Simulation summary

GeZnTe2 [I4/mcm]; GGA-PBE; density of states within about 0.2 eV of the Fermi level: 0.402 states/eV per atom
PtSTe [P-6m2]; r²SCAN; density of states within about 0.2 eV of the Fermi level: 0.532 states/eV per atom
K2ZnHgBr6 [P4/mmm, no. 123], external pressure of 4.5 GPa; GGA-PBEsol; density of states within about 0.2 eV of the Fermi level: 0.054 states/eV per atom
TiWC2 [Pmm2, no. 25]; r²SCAN; density of states within about 0.2 eV of the Fermi level: 0.711 states/eV per atom; mean Fermi velocity: 2.842 10⁵ m/s
Ag; GGA-PBE; density of states within about 0.2 eV of the Fermi level: 0.275 states/eV per atom; mean Fermi velocity: 13.90 10⁵ m/s
Ag2CuSn [Pm], +1.2% uniaxial strain along [010]; GGA-PBE; density of states within about 0.2 eV of the Fermi level: 0.293 states/eV per atom; uniaxial stress, positive in tension: 0.635 GPa
bcc Sb; GGA-PBE; density of states within about 0.2 eV of the Fermi level: 0.636 states/eV per atom; mean Fermi velocity: 14.02 10⁵ m/s; shear modulus (Hill average): 19.70 GPa; Young's modulus (Hill average): 53.06 GPa; Poisson's ratio (Hill average): 0.347; longitudinal speed of sound in a polycrystal: 3.409 km/s; vs measured: Sb (R-3m): Poisson's ratio 0.251; Sb (rhombohedral, R-3m): Young's modulus 78 GPa, longitudinal speed of sound 3140 m/s (293 K); Sb (trigonal, R-3m): shear modulus 20 GPa
NiGe [Pnma], on the lattice of NiSi; GGA-PBEsol; density of states within about 0.2 eV of the Fermi level: 0.259 states/eV per atom
HfZrNb4 [F-43m], on the lattice of HfZrW4; GGA-PBE; density of states within about 0.2 eV of the Fermi level: 1.554 states/eV per atom
SrFe2ZrO6 [P4/mmm, no. 123], external pressure of 16 GPa; DFT-LDA; density of states within about 0.2 eV of the Fermi level: 0.570 states/eV per atom; spin polarisation near the Fermi level: -61.71 %; largest spin moment on one atom: 1.245 μB
LaMnCo [Imma, no. 74]; GGA-PBEsol; density of states within about 0.2 eV of the Fermi level: 0.897 states/eV per atom; spin polarisation near the Fermi level: -7.66 %; largest spin moment on one atom: 2.694 μB
FeCoPt2B4 [Pm, no. 6]; DFT-LDA (remark: doubtful: the average over energy may be far from the value at the Fermi level itself, and can even change the other way); density of states within about 0.2 eV of the Fermi level: 0.236 states/eV per atom
Si3Sn [Cm, no. 8], in the Ga3Sn lattice; GGA-PBEsol; density of states within about 0.2 eV of the Fermi level: 0.508 states/eV per atom
TiSe2, sheet, +3% biaxial strain in its plane; GGA-PBE; density of states within about 0.2 eV of the Fermi level: 0.230 states/eV per atom
PbSi3C2Ge2 [R3m, no. 160]; rev-vdW-DF2; density of states within about 0.2 eV of the Fermi level: 0.194 states/eV per atom
TiVO4 [Imm2]; GGA-PBE; density of states within about 0.2 eV of the Fermi level: 0.465 states/eV per atom; largest spin moment on one atom: 0.977 μB; energy relative to the P2 structure: 0.54 meV/atom
Ni6Ge2P [P-62m, no. 189], +1% biaxial strain parallel to (0001); r²SCAN; density of states within about 0.2 eV of the Fermi level: 0.216 states/eV per atom
Cr3Si-type Nb3Si, external pressure of 8 GPa; r²SCAN; density of states within about 0.2 eV of the Fermi level: 1.188 states/eV per atom
In [I4/mmm, no. 139]; GGA-PBEsol; density of states within about 0.2 eV of the Fermi level: 0.449 states/eV per atom; mean Fermi velocity: 15.10 10⁵ m/s; elastic constant C11: 52.82 GPa; elastic constant C12: 38.69 GPa; elastic constant C13: 42.18 GPa; elastic constant C33: 48.87 GPa; vs measured: C11 45.35 GPa (tetragonal, single crystal, 300 K, adiabatic), C12 39.44 GPa (tetragonal), C13 40.5 GPa (single crystal, 293 K), C33 44.9 GPa (tetragonal, single crystal)
HfPt3Si4 [Pm, no. 6]; GGA-PBEsol; density of states within about 0.2 eV of the Fermi level: 0.487 states/eV per atom
1T-NbTe2 [P-3m1, no. 164], -3% biaxial strain parallel to (0001); vdW-DF-C09; density of states within about 0.2 eV of the Fermi level: 0.717 states/eV per atom; mean Fermi velocity: 4.403 10⁵ m/s; energy relative to the unstrained cell: 19.66 meV/atom; mean in-plane stress, positive in tension: -3.705 GPa
Ni2Ga2N [P4/mmm]; GGA-PBEsol; density of states within about 0.2 eV of the Fermi level: 0.549 states/eV per atom
rock-salt NdS; LDA (VWN); density of states within about 0.2 eV of the Fermi level: 5.806 states/eV per atom; mean Fermi velocity: 0.483 10⁵ m/s; spin polarisation near the Fermi level: 95.15 %; largest spin moment on one atom: 3.425 μB
HfZr3CN3 [Amm2, no. 38], [001] axis strained uniaxially by -3.6%; GGA-PBE; density of states within about 0.2 eV of the Fermi level: 0.268 states/eV per atom; energy relative to the unstrained cell: 28.47 meV/atom; uniaxial stress, positive in tension: -21.95 GPa
ZrTiH2 [Pmmm, no. 47], (010) biaxial strain, ε_∥ = +2%, ε_⊥ = 0; GGA-PBE; density of states within about 0.2 eV of the Fermi level: 0.609 states/eV per atom; mean Fermi velocity: 2.676 10⁵ m/s; energy relative to the unstrained cell: 7.913 meV/atom; mean in-plane stress, positive in tension: 5.275 GPa
BaSrV2O6 [P-6m2, no. 187], in the BaSrMn2O6 lattice; GGA-PBE; density of states within about 0.2 eV of the Fermi level: 0.467 states/eV per atom; spin polarisation near the Fermi level: 80.92 %; largest spin moment on one atom: 0.413 μB
TaV2NbSi4 [Pmmm], at 4 GPa; GGA-PBE; density of states within about 0.2 eV of the Fermi level: 0.619 states/eV per atom
PbSiCSn [R3m, no. 160], external pressure of 3 GPa; GGA-PBE; density of states within about 0.2 eV of the Fermi level: 0.306 states/eV per atom
MgSnSTe [P4/mmm], at 1.5 GPa; GGA-PBEsol (remark: doubtful); density of states within about 0.2 eV of the Fermi level: 0.099 states/eV per atom
K2Ge2CS [P3m1]; GGA-PBEsol; density of states within about 0.2 eV of the Fermi level: 0.717 states/eV per atom
InAlB2Sb4 [Cm, no. 8], -3% biaxial strain parallel to (001); PBE+SOC; density of states within about 0.2 eV of the Fermi level: 0.150 states/eV per atom
InBAsSb [Pmm2, no. 25], +1% biaxial strain parallel to (001); PBE+D3; density of states within about 0.2 eV of the Fermi level: 0.383 states/eV per atom; mean Fermi velocity: 6.895 10⁵ m/s